At the MACE-MPA-0 (machine-learned potential) level, the intermetallic Y4CoAg (100) surface (C2/c) (8.1 Å slab) (remark: doubtful: the cells may differ in a second way, such as a distortion that only some of them made, so their differences needn't come from the stated change) shows a surface formation energy of 0.78 J/m².
According to r²SCAN+D3(BJ)-ATM, the (101) surface of Sc2BiO2 (I4/mmm) (10.5 Å film) has a work function Φ of 2.57 eV.
According to r²SCAN-L, Sc4SbTe3 (I4/mmm) (remark: doubtful: it includes the strain energy of another functional's geometry) has a formation energy of -1.18 eV atom⁻¹.
According to LDA, a freestanding sheet of lanthanum thallium iodide (LaTlI) (P-3m1) (layer count 2) has a theoretical band-gap energy of 0.41 eV.
According to r2SCAN, yttrium tantalum oxide (Y5Ta2O12) (C2/m) has a density of states N(E) averaged over approximately EF ± 0.4 eV of 0.069 states/eV per atom.
At the r2SCAN level, intermetallic Ta3W2Mo (Pm) shows a lattice parameter a of 2.832 angstrom, a lattice parameter b of 4.535 angstrom and a unit cell dimension c of 7.831 angstrom.
At the OFR2 level, a neutral Zn-on-Ru antisite (next to 6 Ru, 6 Ti and 2 Zn) in Ti5Ru6Zn (Immm) (24-atom cell, from the pure elements) (remark: doubtful: it includes the strain energy of another functional's geometry) shows a ΔEf of 0.77 eV.
According to SOGGA, Y at the La position (YLa) in lanthanum gold sulfide (LaAuS2) (Pbcm) (substituted fraction x = 1/8) has a theoretical max. energy gap near EF of 1.057 eV and a theoretical E_gap (HOMO-LUMO) of 1.057 eV.
According to TM, N substituting for O (next to 1 Ti and 2 W) in HfWTi2O8 (P-4m2) (6.25% N) (remark: doubtful: the cells may differ in a second way, such as a distortion that only some of them made, so their differences needn't come from the stated change) has a density of states N(E) averaged over approximately EF ± 0.4 eV of 0.236 states/eV per atom.
According to PBEsol, Ba2MgAsSb (Cmc21) has a volume of 34.0 A^3/atom.
At the HSE12s level, the (001) surface of Fe2Ni5 (C2/c) (12.7 Å film) shows a magnetic moment per atom of 1.61 μB/atom.
At the r²SCAN+SOC level, the intermetallic NbCu2 (11-20) surface (P6/mmm) (4.2 Å slab) shows a density of states N(E) averaged over approximately EF ± 0.2 eV of 1.140 states/eV per atom.
At the HISS level, a (11-20)-oriented surface of tantalum tungsten molybdenum phosphide (TaW2MoP4) (P-6m2) (6.5 Å slab) (remark: doubtful: it includes the strain energy of another functional's geometry) shows a surface formation energy of 2.84 J/m².
At the SG4 level, a neutral N interstitial (N_i) in intermetallic Ba2MgAg3Sn4 (P-4m2) (pure-element reservoirs, 30-atom supercell) (remark: doubtful: it includes the strain energy of another functional's geometry) shows a ΔEf of 0.88 eV.
At the HSE06 level, Y substituting for La (next to 4 Ag, 6 La and 4 Mg) in Mg2La3Ag (C2/m) (1 in 12) shows a density of states N(E) averaged over approximately EF ± 0.4 eV of 0.809 states/eV per atom.
At the LDA level, a (100)-oriented surface of uranium bismuth telluride (UBiTe) (P4/nmm) (10.9 Å slab) (remark: doubtful: it includes the strain energy of another functional's geometry) shows a surface formation energy of 0.90 J/m².
At the r²SCAN+rVV10 level, Pb at the Au position (PbAu) in AuS2ScSeSn (Cmcm) (substituted fraction x = 1/6) (remark: doubtful) shows an energy of substitution of 0.40 eV.
According to r2SCAN, PbFCl-type FNdS (remark: doubtful: the cell isn't fully relaxed) has a formation energy of -3.38 eV atom⁻¹.
According to SG4, a (11-20)-oriented surface of cesium lanthanum telluride (CsLaTe2) (R3m) (11.7 Å slab) (remark: doubtful: it includes the strain energy of another functional's geometry) has a surface formation energy of 0.40 J/m².
According to HSE12s, Na at the Pd position (NaPd) in L12 FePd3 (substituted fraction x = 1/24) has a density of states N(E) averaged over approximately EF ± 0.4 eV of 0.341 states/eV per atom, a degree of spin polarisation around EF of -25.40 %, a net spin magnetization integrated over the cell of 36.36 μB and a highest spin magnetic moment among all atomic sites of 4.039 μB.
At the HSE12s level, a neutral Al-on-Sb antisite (AlSb) in AlAsInSb (Pmmn) (32-site supercell) shows a density of states N(E) averaged over approximately EF ± 0.4 eV of 0.330 states/eV per atom.
According to r2SCAN, intermetallic Zr6PdSn2 (P31m) has a lattice parameter a of 8.015 angstrom and a unit cell dimension c of 3.574 angstrom.
According to HISS+SOC, Br6Li2RbSb (R-3) has an average electron effective mass of 0.99 m₀.
At the r²SCAN+D3(BJ) level, hafnium titanium niobium telluride (HfTiNbTe6) (Cm) shows a volume of 28.9 A^3/atom.
At the PBEsol level, the intermetallic Ti5Pd (100) surface (Cmmm) (4.4 Å slab) shows a surface formation energy of 1.95 J/m².
At the r2SCAN level, the intermetallic Fe4Pt4Ni (100) surface (I4/mmm) (8.1 Å slab) (remark: doubtful: it includes the strain energy of another functional's geometry) shows a surface formation energy of 2.22 J/m².
According to HSEsol, Ta at the Zr position (TaZr) in zirconium platinum silicide (Zr4PtSi) (P4/mcc) (6.25% Ta substitution) has a density of states N(E) averaged over approximately EF ± 0.4 eV of 0.691 states/eV per atom.
According to r2SCAN, rutile stannic oxide (P4_2/mnm) has a median optical transition energy of 9.589 eV.
At the HSE06 level, Cd3Mg2S3Se2 (Cm) shows a theoretical max. energy gap near EF of 1.923 eV and a theoretical E_gap (HOMO-LUMO) of 1.923 eV.
According to PBEsol, As at the C position (AsC) (site 2 of 3) in C5GeSi5Sn (P3) (substituted fraction x = 1/30) has an energy of substitution of 2.36 eV.
According to PBEsol, the intermetallic MnPd3Ga2 (110) surface (P4/mmm) (4.4 Å slab) has a density of states N(E) averaged over approximately EF ± 0.2 eV of 0.512 states/eV per atom and a highest spin magnetic moment among all atomic sites of 4.015 μB.
According to r2SCAN, zirconium vanadium antimonide (Zr6VSb2) (P31m) has a density of states N(E) averaged over approximately EF ± 0.4 eV of 0.815 states/eV per atom.